HSE06 ΔSCF on r2SCAN+rVV10 geometries run on bare Si(111), with adatoms and rest atoms (2×2), surface Si atom (bonded to 3 Si, and to Br of the adsorbate; 0.2 Å above the adsorbate-free surface's top heavy atom) beside reacted HBr (split into Br (on Si) and H (on Si)), coverage 0.65 per nm² (remark: its lab check passed, but had no case like this; the real surface's full reconstruction is left out; other products may be lower) finished: core-level Si 2p3/2 binding energy (from the vacuum level of the adsorbate-free surface, calibrated to one measured line) = 105.07 eV, core-level Si 2p3/2 binding-energy shift (relative to the substrate's own line) = 0.97 eV